Computed values

crystal & symmetry & system & functional & remark & result \\
\hline
Ga$_3$Y$_6$Ca$_2$Si & I4mm, tetragonal & - & PBEsol & - & density of states within about 0.4 eV of the Fermi energy 0.877 states/eV per atom; Hill-averaged shear modulus G$_H$ 22.86 GPa; Hill-averaged Young's modulus 58.44 GPa; C11 76.45 GPa; C12 15.70 GPa; C13 38.48 GPa \\
PdCo$_2$Sc$_3$ & P4/mmm, tetragonal & - & r2SCAN+rVV10 & - & density of states within about 0.4 eV of the Fermi energy 0.375 states/eV per atom; spin polarisation in the vicinity of the Fermi level 41.11 %; maximum local spin moment 1.234 μ_B \\
CoLaSi & P4/nmm, tetragonal & - & r2SCAN & - & density of states within about 0.4 eV of the Fermi energy 0.609 states/eV per atom; spin polarisation in the vicinity of the Fermi level 12.01 %; maximum local spin moment 0.657 μ_B \\
ScFe & Pm-3m & - & PBEsol & - & density of states within about 0.4 eV of the Fermi energy 1.426 states/eV per atom; spin polarisation in the vicinity of the Fermi level -62.77 %; maximum local spin moment 0.969 μ_B \\
Ca$_2$O$_2$BrCl$_2$ & C2/m, monoclinic & - & optB86b-vdW & - & density of states within about 0.4 eV of the Fermi energy 0.345 states/eV per atom \\
AlGa$_2$AgY & F222, orthorhombic & - & HSE06 & - & density of states within about 0.4 eV of the Fermi energy 0.188 states/eV per atom \\
In$_3$N$_2$P & P3m1, trigonal & under uniaxial strain of +3% in the [11-20] direction, other dimensions fixed & mBEEF & - & density of states within about 0.4 eV of the Fermi energy 0.063 states/eV per atom \\
NiMo$_3$Ta$_2$ & R-3m, rhombohedral & - & PBEsol & - & density of states within about 0.4 eV of the Fermi energy 1.074 states/eV per atom; Hill-averaged shear modulus G$_H$ 77.22 GPa; Hill-averaged Young's modulus 209.7 GPa; C11 369.5 GPa; C12 220.1 GPa; C13 156.2 GPa \\
Mn$_4$Mg$_4$Si$_3$Ge & I4mm, tetragonal & ε_[110] = +1.5%, uniaxial & PBEsol & not the ground state & density of states within about 0.4 eV of the Fermi energy 0.552 states/eV per atom; spin polarisation in the vicinity of the Fermi level -11.87 %; maximum local spin moment 1.803 μ_B; strain energy E$_s$ 1.126 meV/atom; uniaxial stress (tension positive) 1.625 GPa \\
Nb3V3Al2 & I4mm & - & HSE06 & - & density of states within about 0.4 eV of the Fermi energy 0.508 states/eV per atom; highest Γ-point phonon frequency of the simulation cell 344.0 cm-1; excess enthalpy over a mechanical mixture of P4/mmm V$_3$Al and P4/mmm Nb$_3$Al 36.38 meV/atom \\
Pd$_2$HfLu & Pm, monoclinic & - & r2SCAN & - & density of states within about 0.4 eV of the Fermi energy 0.568 states/eV per atom; excess enthalpy over a mechanical mixture of Cmcm LuPd and Cmcm HfPd 21.04 meV/atom \\
Co4GaAl3 & Pmmm & - & HSE06 & - & density of states within about 0.4 eV of the Fermi energy 0.265 states/eV per atom \\
FeCoTe2 & P-3m1 & - & LDA (VWN) & - & density of states within about 0.4 eV of the Fermi energy 1.111 states/eV per atom \\
PtIrNb$_6$ & Pm-3, cubic & - & HSE06 & - & density of states within about 0.4 eV of the Fermi energy 0.698 states/eV per atom; Hill-averaged shear modulus G$_H$ 107.6 GPa; Hill-averaged Young's modulus 279.9 GPa; highest Γ-point phonon frequency of the simulation cell 292.8 cm-1; excess enthalpy over a mechanical mixture of Pm-3n Nb$_3$Pt and Pm-3n Nb$_3$Ir -3.141 meV/atom; polycrystalline Poisson's ratio ν (Hill average) 0.301 \\
Cu2PbSeTe2 & Cmc21 & - & LDA & - & density of states within about 0.4 eV of the Fermi energy 0.649 states/eV per atom \\
SrMnSnSb & Cmcm & - & HSE06 & - & density of states within about 0.4 eV of the Fermi energy 0.295 states/eV per atom; spin polarisation in the vicinity of the Fermi level -3.08 %; maximum local spin moment 4.513 μ_B \\